According to DFT (PBE), Cs₄Cl₃ (P4/mmm) has a net moment of 0.00 μB/atom.
According to r2SCAN+U, Li₂GaMoO₄ (Cc) has a net moment of 0.00 μB/atom.
At the r2SCAN meta-GGA level, Sr₃MgHfO₆ (R-3c) shows a net moment of 0.00 μB/atom.
According to DFT (PBE), Na₃AlN₂ (Ibam) has a net moment of 0.00 μB/atom.
According to DFT (PBE), ordered Cs₀.₈K₀.₂Au (P3m1) has a net moment of 0.00 μB/atom.
At the r2SCAN meta-GGA level, TiCoBe₂ (I4/mmm) shows a net moment of 0.00 μB/atom.
According to r2SCAN+rVV10, Ba₂RuPo₆ (Fm-3m) has a net moment of 0.00 μB/atom.
According to r2SCAN+rVV10, Ag2BaGeS4 (I-42m) has a net moment of 0.00 μB/atom.
At the r2SCAN meta-GGA level, Ag2NiO4 (Imma) shows a net moment of 0.00 μB/atom.
According to r2SCAN meta-GGA, ZrFe2Si2 (I4/mmm) has a net moment of 0.00 μB/atom.
According to DFT (PBE), LuYBi₂ (R-3m) has a net moment of 0.00 μB/atom.
At the r2SCAN+U level, SrMn₃O₄ (I-42m) (remark: the magnetic order is undecided) shows a net moment of 0.00 μB/atom.
According to r2SCAN+rVV10, Y₃TiSb₅ (P6₃/mcm) has a net moment of 0.00 μB/atom.
At the r2SCAN meta-GGA level, Rb3VO(CO3)(O2)2 (Cm) shows a net moment of 0.00 μB/atom.
At the r2SCAN meta-GGA level, Zr₃Os₄CuBe (C2/m) shows a net moment of 0.00 μB/atom.
At the DFT (PBE) level, KNaNiH6 (F-43m) shows a net moment of 0.00 μB/atom.